First-principles data

HSE06 gives the (1 1 0) facet of TiTaW2 (F-43m) (4.5 Å film) (remark: doubtful: it includes the strain energy of another functional's geometry) a surface energy of 2.80 J/m2.
N12 predicts that the (11-20) facet of Y2ScAlO6 (R-3) (8.2 Å film) (remark: doubtful: it includes the strain energy of another functional's geometry) has a surface energy of 1.16 J/m2.
PBEsol predicts that a Si_Pd[0] center in Ba2Pd6SiAs (R-3m) (30-atom cell) has a density of states within about 0.4 eV of the Fermi level of 0.377 states/eV per atom.
HSE06 predicts that a Ba_Rb center in Rb2K2CdP2 (R-3m) (1 in 8) has a calculated gap between filled and empty levels of 0.000 eV.
r2SCAN gives a Sc_Zr center in ZrAl3 (C2/m) (1 in 8) a lattice constant a of 5.656 Å, a lattice constant b of 5.657 Å, a lattice constant c of 9.058 Å, a mean distance from the doped site to its 12 nearest neighbours of 2.898 Å and a change in volume per atom of 0.078 %.
PBEsol gives a V_Ni[0] center (next to 8 Ni and 4 Pd) in WPdNi6 (P4/mmm) (32-atom cell) (remark: doubtful) a net spin moment of the cell of 1.256 μB.
r2SCAN gives the (1 0 0) facet of W2Co3Pt4 (C2/m) (12.1 Å film) (remark: doubtful) a work function of 4.22 eV.
PBEsol predicts that the (0 0 1) facet of V2Rh3 (Immm) (13.7 Å film) has a density of states within about 0.2 eV of the Fermi level of 1.113 states/eV per atom.
r2SCAN+SOC gives the (0 0 1) facet of TaNbGe (Pnma) (16.9 Å film) a surface energy of 2.34 J/m2.
HSE06 gives the (1 0 0) facet of Sr2PbGe2 (Cmmm) (8.1 Å film) a density of states within about 0.2 eV of the Fermi level of 0.582 states/eV per atom.
r2SCAN+rVV10 gives an ultrathin sheet of W2SeTe3 (remark: doubtful) an electron affinity of 3.61 eV.
HSE06 gives a Sc_Zr center (site 1 of 2) in Ti2Zr2MoC5 (R3m) (1 in 8) a density of states within about 0.4 eV of the Fermi level of 0.161 states/eV per atom.
HSE06 predicts that ScTa2Ru (Immm) (remark: doubtful: it includes the strain energy of another functional's geometry) has a formation energy of -0.35 eV/atom.
r2SCAN gives ScMnFe2C (P4/mmm) a magnetic moment of 1.46 μB/atom.
HSE06 predicts that Ba2Se3 (I41md) has a calculated widest gap near the Fermi level of 1.645 eV and a calculated gap between filled and empty levels of 1.645 eV.
r2SCAN gives LaY3Sb3Bi (Immm) a mean distance from Y to its 6 nearest neighbours of 3.160 Å.
MVS predicts that the (010) surface of Fe2Nb2O7 (C2/m) (8.1 Å film) has a magnetic moment of 0.73 μB/atom.
r2SCAN gives Ga substituting for Al in TaCu2Al (P4mm) (1 in 8) a substitution energy of 0.31 eV.
r2SCAN predicts that a Co_Ru center in RuRhNi2Al4 (P4/mmm) (1 in 4) has a lattice constant a of 4.129 Å, a lattice constant c of 5.852 Å, a mean distance from the doped site to its 8 nearest neighbours of 2.491 Å and a change in volume per atom of -0.601 %.
r2SCAN+D4 predicts that the (0 1 0) facet of InGaAl2N4 (C2/m) (7.5 Å film) has a surface energy of 2.67 J/m2.
PBEsol gives Ti4Si3Ge (P2/m) a density of states within about 0.4 eV of the Fermi level of 0.584 states/eV per atom, a shear modulus (Hill average) of 58.63 GPa, a Young's modulus (Hill average) of 153.6 GPa and a Poisson's ratio (Hill average) of 0.310.
r2SCAN gives Be2SiCN4 (I-4) an electron effective mass of 0.38 m_e.
r2SCAN predicts that the (11-20) facet of CdInPS (R3m) (6.2 Å film) has a surface energy of 0.62 J/m2.
r2SCAN gives a Sn_Ga center in Ga6Ge5 (R-3c) (1 in 36) a calculated gap between filled and empty levels of 0.000 eV.
r2SCAN gives FeCoNi10 (C2/m) (remark: doubtful: two programs disagree under PBEsol) a density of states within about 0.4 eV of the Fermi level of 0.953 states/eV per atom, a spin polarisation near the Fermi level of -71.34 %, a largest spin moment on one atom of 3.123 μB and an energy of mixing from CoNi5 and FeNi5 in the Cmmm structure of 0.435 meV/atom.
r2SCAN+rVV10 gives the (0001) surface of Ni3Cu2Al (P-3m1) (12.3 Å film) a surface energy of 2.42 J/m2.
WC gives CaZnSiGeN4 (I-4) a calculated band gap of 2.27 eV.
LDA predicts that a V_Ca[0] center in CaZrIr2 (P4/mmm) (32-atom cell, from the pure elements) (remark: doubtful: it includes the strain energy of another functional's geometry) has a formation energy of 3.84 eV.
PET-OMAD-S+D3(BJ) (machine-learned potential) gives Ga8Te5SeS2 (Pm) a volume of 25.5 Å³/atom.
r2SCAN gives the (11-20) facet of MnFePdNi (P3m1) (5.1 Å film) a magnetic moment of 2.05 μB/atom.
AM05 gives the (1 0 0) facet of VCu2 (I4/mmm) (8.8 Å film) (remark: doubtful) a work function of 3.88 eV.
LDA (VWN) gives NbRu2Fe (P4/mmm) a calculated band gap of 0.00 eV.